Calculated properties

HfZrTi₂Si₈ (Amm2), neutral Si-site vacancy (site 4 of 6), 36-site supercell, all Δμ = 0 relative to the elemental phases
functional: r2SCAN
E_form: 1.44 eV

HfTaN₂ (P6̄m2)
functional: PBE
C33: 578.5 GPa
C44: 139.4 GPa